{"formula": "KCaF3", "sg": "Pm-3m", "xc": "HSE06 hybrid DFT", "calculated lowest direct bandgap [eV]": 8.54, "calculated band-gap energy (incl. SOC) [eV]": 8.36, "experiment": "KCaF3 (Pnma): band gap = 10.86 eV"}